DFT results

With HISS, we obtain for Ag2 In2 La1 Mg1 [P-3m1] (at the lattice parameters of SrMgAg2In2) a calculated band gap of 0.00 eV.
Calculations on Hf2 Mo1 Pd1 [P4/mmm] with DFT (LDA) yield a calculated band gap of 0.00 eV.